The (11-20) surface of Mg4Ag3Sn (R-3m) was studied in DFT (r2SCAN), where its workfunction equals 3.98 eV. Rb2ZnSnSe4 (Fddd) was studied in hybrid DFT (HSE06), where its calculated lowest direct bandgap equals 2.70 eV and its calculated band-gap energy (incl. SOC) equals 2.63 eV. Ni3Pt4Ga (I4/mmm) was studied in DFT (r2SCAN), where its RMS Fermi velocity vF,rms equals 3.94 10⁵ m/s, its a-axis plasma frequency equals 4.83 eV, its ωp,b equals 4.83 eV and its c-axis plasma frequency equals 4.21 eV. A Sr-on-La substitution (Sr_La) in Ba3La4O9 (R3) was studied in the study of a defect (r2SCAN, along one configuration coordinate), where its FWHM of the defect emission band at 300 K equals 0.61 eV and its HR factor of the defect equals 26.8. The (100) surface of CoNi3Si8 (Pm-3m) (no spin) was studied in DFT (r2SCAN), where its workfunction equals 4.64 eV. PrSc15In16S48 (P1) was studied in HSE06+D3, where its crystallographic density Dx equals 3.85 g/cm3 and its energy above the convex hull of competing phases equals 60 meV atom⁻¹. The (110) surface of AuTaO3 (C2/m) was studied in r2SCAN+rVV10 (remark: about 0.3 eV less on a face of like energy), where its electron affinity Eea calculated with a semilocal XC functional equals 4.58 eV and its IE (semilocal DFT) equals 6.28 eV. Sc2Zr5O13 (R3) was studied in hybrid DFT (HSE06), where its calculated band gap Eg equals 5.50 eV.